First-principles data

SCAN predicts that Ba3La2Y2O9 (space group R3) (remark: doubtful: it includes the strain energy of another functional's geometry) has an energy of mixing ΔE_mix (reference states: Ba3Y4O9 and Ba3La4O9, both in space group R3) of -5.588 meV/atom.